{"formula": "BiFS", "sg": "P6_3mc", "xc": "r2SCAN+D3(BJ)", "cell volume per atom [Å³/atom]": 21}
{"formula": "Zr3Ni4Ge2Si2", "sg": "Immm", "case": "+3% biaxial strain in the (010) plane, other dimensions held", "xc": "LDA", "calculated bandgap energy [eV]": 0.0}
{"formula": "Si3TiZr", "sg": "Cmmm", "xc": "PBEsol", "Debye temperature derived from elastic moduli [K]": 509.3}
{"formula": "CdO6SeTi", "sg": "P-31c", "xc": "PBEsol", "formation energy from the elements [eV per atom]": -1.6}
{"formula": "YSc2InC", "sg": "P4/mmm", "xc": "HSE06", "calculated bandgap energy [eV]": 0.0}
{"formula": "AlCoNiTi", "sg": "P4_222", "xc": "PBEsol", "calculated bandgap energy [eV]": 0.0}
{"formula": "Co3Ni2Pd2", "sg": "C2/m", "xc": "PBEsol", "magnetic moment per atom [Bohr magnetons per atom]": 1.1}
{"formula": "Ba3NiO4", "sg": "R-3c", "xc": "r2SCAN", "cell volume per atom [Å³/atom]": 18}
{"formula": "HgPb2Te5Zn2", "sg": "R3m", "xc": "LDA", "remark": "doubtful: it includes the strain energy of another functional's geometry", "formation energy from the elements [eV per atom]": -0.1}
{"formula": "NbS2Se2Ti", "sg": "R3m", "case": "at 3 GPa", "xc": "rev-vdW-DF2", "density of states within about 0.2 eV of the Fermi energy [states/eV per atom]": 0.686}
{"formula": "C18H15BrF3NO", "sg": "P1", "xc": "DD-RSH-CAM", "calculated bandgap energy [eV]": 6.4}
{"formula": "PtS8Sn3", "sg": "P-3m1", "xc": "vdW-DF2", "average electron effective mass [m_0]": 0.59}